Computed values

[PW91] beta-Si3N4 (0001) surface in P63/m, 4.4 Å film (remark: doubtful: it includes the strain energy of another functional's geometry): surface energy γ = 2.83 J/m^2 [experiment: Si3N4 (phase not stated): mean surface energy = 1.8 J/m² (clean powder)]